MACE-MPA-0 (machine-learned potential) run on ordered Sn0.5Si0.5O2 (R3m) (remark: doubtful: the cells may differ in a second way, such as a distortion that only some of them made, so their differences needn't come from the stated change) finished: energy relative to the ordered F-43m structure = -53.12 meV/atom